Formula	Space group	Case	Method	Mean isomer shift δ with respect to metallic iridium [mm/s]
VRu2Ir6	C2/m	193Ir Mössbauer spectrum	r²SCAN	0.57
orthorhombic Fe4Ir3Pd	Pmmm	193Ir Mössbauer parameters	r²SCAN	0.45